At the r²SCAN+rVV10 level, Al2GaP3 (Cmc21) shows a net moment of 0.00 μB per atom.
According to r²SCAN+U, NiTeO3 (P63) has a shear modulus of 34 GPa and a Young's modulus of 85 GPa.
According to DFT-r2SCAN, MgTi4C2N3 (P63/mmc) has an energy of formation of -1.33 eV per atom.
At the r²SCAN+rVV10 level, SnPbBaTeSe2 (Cm) shows a computed band gap of 0.98 eV.